## Be$_2$GaN$_4$P [Pmn2$_1$]
HSE06 with spin-orbit coupling where it matters, at 300 K results
n-type DOS effective mass m$_d$* at the HSE06 level: 0.43 m₀

## HO$_4$PSr [P2$_1$2$_1$2$_1$]
HSE06 with spin-orbit coupling where it matters, at 300 K results
n-type DOS effective mass m$_d$* at the HSE06 level: 0.48 m₀

## Al$_2$CaNd$_2$O$_7$ [I4/mmm]
HSE06 with spin-orbit coupling where it matters, at 300 K results
remark: without spin-orbit coupling
n-type DOS effective mass m$_d$* at the HSE06 level: 0.59 m₀

## GeHf$_3$O$_8$ [P$\bar{4}$3m], carriers: electrons
HSE06 with spin-orbit coupling where it matters, at 300 K results
n-type DOS effective mass m$_d$* at the HSE06 level: 2.45 m₀